{"compound": "rhombohedral lanthanum gallium oxide", "space_group": "R-3c", "method": "r²SCAN+U", "total magnetic moment per atom [μB per atom]": 0.0}
{"compound": "Li6Cu4Zn4BeSi5S20", "space_group": "I-4", "method": "r²SCAN", "total magnetic moment per atom [μB per atom]": 0.0}
{"compound": "Ta3O2", "space_group": "P4/mmm", "method": "r²SCAN", "total magnetic moment per atom [μB per atom]": 0.0}
{"compound": "calcium dicarbide-III", "space_group": "C2/m", "method": "r²SCAN", "total magnetic moment per atom [μB per atom]": 0.0}
{"compound": "PbHf3O8", "space_group": "P2", "method": "r²SCAN", "total magnetic moment per atom [μB per atom]": 0.0}
{"compound": "Li21Pd16H21", "space_group": "Pmmm", "method": "r²SCAN", "total magnetic moment per atom [μB per atom]": 0.0}
{"compound": "Ni2Sn", "space_group": "I4/mmm", "method": "r²SCAN", "total magnetic moment per atom [μB per atom]": 0.0}
{"compound": "LuHf2N2", "space_group": "R-3m", "method": "r²SCAN", "total magnetic moment per atom [μB per atom]": 0.0}
{"compound": "VGa2Al", "space_group": "I4/mmm", "method": "r²SCAN+rVV10", "total magnetic moment per atom [μB per atom]": 0.0}
{"compound": "KSr2Ir6Ge2Si2As2", "space_group": "I4/mmm", "method": "r²SCAN", "total magnetic moment per atom [μB per atom]": 0.0}
{"compound": "TlCuZn14S16", "space_group": "I-42m", "method": "r²SCANh", "total magnetic moment per atom [μB per atom]": 0.0}
{"compound": "Sc5GeS5", "space_group": "C2/m", "method": "r²SCAN", "total magnetic moment per atom [μB per atom]": 0.0}
{"compound": "Co2GeAs3", "space_group": "Pm", "method": "r²SCAN", "remark": "the magnetic order is undecided", "total magnetic moment per atom [μB per atom]": 0.0}
{"compound": "Ni2AlSi", "space_group": "P4/mmm", "method": "r²SCAN", "total magnetic moment per atom [μB per atom]": 0.0}
{"compound": "Cd7Sb2Te4", "space_group": "C2/c", "method": "r²SCAN+rVV10", "total magnetic moment per atom [μB per atom]": 0.0}
{"compound": "CoSi4", "space_group": "P4/mmm", "method": "r²SCAN", "total magnetic moment per atom [μB per atom]": 0.0}
{"compound": "Pd6Pb2B", "space_group": "Fm-3m", "method": "r²SCAN", "total magnetic moment per atom [μB per atom]": 0.0}
{"compound": "Li7AgCo8C32O32", "space_group": "Cm", "method": "r²SCAN", "total magnetic moment per atom [μB per atom]": 0.0}
{"compound": "hexagonal bismuth orthophosphate", "space_group": "P3121", "method": "r²SCAN", "total magnetic moment per atom [μB per atom]": 0.0}
{"compound": "MgCN2 (magnesium carbodiimide)", "space_group": "R-3m", "method": "r²SCAN+rVV10", "total magnetic moment per atom [μB per atom]": 0.0}
{"compound": "TiTaN3", "space_group": "C2/m", "method": "r²SCAN+rVV10", "total magnetic moment per atom [μB per atom]": 0.0}
{"compound": "Cs2Cu4TiMoTe4Se4", "space_group": "C2", "method": "r²SCAN", "total magnetic moment per atom [μB per atom]": 0.0}
{"compound": "Zn3Ga4Ge6N14", "space_group": "P3", "method": "HSEsol", "total magnetic moment per atom [μB per atom]": 0.0}
{"compound": "YIrZn", "space_group": "Pnma", "method": "r²SCAN", "total magnetic moment per atom [μB per atom]": 0.0}
{"compound": "Cu4GeSe4", "space_group": "R3m", "method": "r²SCAN", "total magnetic moment per atom [μB per atom]": 0.0}
{"compound": "O3-NaScO2", "space_group": "R-3m", "method": "r²SCAN", "total magnetic moment per atom [μB per atom]": 0.0}
{"compound": "Mg5Tl2In12Si5Sb2As2P20", "space_group": "C2", "method": "r²SCAN", "total magnetic moment per atom [μB per atom]": 0.0}
{"compound": "Ta4Pt3Se6S8", "space_group": "P-3", "method": "r²SCAN", "remark": "the magnetic order is undecided", "total magnetic moment per atom [μB per atom]": 0.1}
{"compound": "Ti2O3 (dititanium trioxide)", "space_group": "Immm", "method": "r²SCAN", "total magnetic moment per atom [μB per atom]": 0.0}
{"compound": "Ba13LaAcSn13O42", "space_group": "P1", "method": "GGA-PBEsol", "total magnetic moment per atom [μB per atom]": 0.0}
{"compound": "CaY14HfON15", "space_group": "P4mm", "method": "r²SCAN+rVV10", "total magnetic moment per atom [μB per atom]": 0.0}
{"compound": "Ta6RhS2", "space_group": "I4/mmm", "method": "rev-vdW-DF2", "total magnetic moment per atom [μB per atom]": 0.0}